First-principles data

Compound & Space group & System & Theory & Remark & Reciprocal of the direction-averaged inverse hole effective mass [m₀] \\
\hline
tetragonal Li$_{2}$KICl$_{2}$ & I$\bar{4}$2m, no. 121 & lattice parameters set to Li$_{2}$TlICl$_{2}$ values & DFT-LDA & doubtful & 1.666 \\
monoclinic C$_{10}$H$_{16}$N$_{2}$O$_{3}$Te$_{4}$ & C2/c, no. 15 & - & r²SCAN+D3(BJ) & doubtful: two programs disagree under rVV10 & 4.469 \\
rhombohedral TlGaF$_{6}$ & R$\bar{3}$, no. 148 & -1.5% isotropic strain within the (0001) plane & HSE06 hybrid DFT & doubtful & 2.219 \\
triclinic C$_{15}$H$_{10}$O$_{2}$ & P$\bar{1}$, no. 2 & at p = 1.5 GPa & rVV10 & - & 1.768 \\